Computed values

nickel germanide NiGe2 (space group Pnnm, orthorhombic) by r²SCAN -> formation energy per atom -0.07 eV per atom
Mg3Se2S (space group P-3m1, trigonal) by r2SCAN+rVV10 -> formation energy per atom -1.54 eV per atom
intermetallic ThRu2Ga2 (space group Fddd, orthorhombic) by r²SCAN -> formation energy per atom -0.57 eV per atom
CaMnSbO7 (space group P-3, trigonal) by r2SCAN+U+rVV10 -> formation energy per atom -1.70 eV per atom
intermetallic BaY3Pt4 (space group Pmmn, orthorhombic) by GGA-PBEsol -> formation energy per atom -1.06 eV per atom
Sc2Nb5Ga3Al20 (space group Cmmm) by r²SCAN -> formation energy per atom -0.40 eV per atom
Ca2NBr (space group R-3m, rhombohedral) by r²SCAN -> formation energy per atom -1.65 eV per atom
RePTe (space group Pmn21, orthorhombic) by r2SCANh -> formation energy per atom -0.17 eV per atom
In2TeS (space group R3m) by optB86b-vdW -> formation energy per atom -0.38 eV per atom
potassium strontium oxide K2SrO2 (space group Pbcn, orthorhombic) by r2SCAN+rVV10 -> formation energy per atom -1.84 eV per atom
intermetallic Li2YAu4 (space group I4/mmm, tetragonal) by r²SCAN -> formation energy per atom -0.69 eV per atom
thorium zirconium oxide ThZr2O6 (space group P-1, triclinic) by r²SCAN -> formation energy per atom -3.84 eV per atom
calcium lanthanum tantalum nitride CaLaTa4N8 (space group Amm2, orthorhombic) by r²SCAN -> formation energy per atom -1.44 eV per atom
Ge7As6 (space group C2/m, monoclinic) by r²SCAN -> formation energy per atom -0.03 eV per atom
Li2MgZn2Sn2S8 (space group P-4) by r²SCAN -> formation energy per atom -0.98 eV per atom
potassium palladium selenide K2Pd2Se (space group I4/mmm, tetragonal) by r²SCAN -> formation energy per atom -0.48 eV per atom
Bi3HfZrTa11O36 (space group P1, triclinic) by r2SCANh -> formation energy per atom -2.92 eV per atom
Sr2Al(PO4)(OH)4 (space group I-4, tetragonal) by r²SCAN -> formation energy per atom -2.42 eV per atom
osmium silicide Os2Si (space group P-3m1, trigonal) by r2SCAN+rVV10 -> formation energy per atom -0.05 eV per atom
Sr12Ca4BiAs3Te10 (space group Pm, monoclinic) by r2SCAN+rVV10 -> formation energy per atom -1.76 eV per atom
AgPO3 (space group P21/c, monoclinic) by r²SCAN -> formation energy per atom -1.69 eV per atom
nickel zinc arsenide NiZnAs (space group P-43m, cubic) by r²SCAN -> formation energy per atom -0.25 eV per atom
Mg8TaO3(SO4)7F (space group Cm, monoclinic) by r2SCAN0 -> formation energy per atom -2.26 eV per atom
sodium tantalum tungsten oxide NaTaW3O12 (space group C2, monoclinic) by HSE -> formation energy per atom -2.29 eV per atom
Li3Mg6HfTaO12 (space group F222, orthorhombic) by r²SCAN -> formation energy per atom -2.94 eV per atom
calcium lead selenide CaPbSe2 (space group P4/mmm, tetragonal) by r2SCAN+rVV10 -> formation energy per atom -1.49 eV per atom
Ga2S3 (space group Imm2) by HSE -> formation energy per atom -0.78 eV per atom [experimental value: Ga2S3 (Cc): formation enthalpy = -122.8 kcal/mol (298 K)]
ordered AlSb0.5As0.5 (space group I-42d, tetragonal) by r2SCAN+rVV10 -> formation energy per atom -0.40 eV per atom
Y2Ti3O7S2 (space group Amm2, orthorhombic) by HSE -> formation energy per atom -3.05 eV per atom
Lu2Sc6N7 (space group Fm-3m) by r²SCAN -> formation energy per atom -1.98 eV per atom
InN (space group P4/nmm) by r2SCAN+rVV10 -> formation energy per atom 0.48 eV per atom [experimental value: InN (P63mc): formation enthalpy = -17 kJ/mol]
In2SiF6 (space group P-3m1, trigonal) by r²SCAN -> formation energy per atom -2.74 eV per atom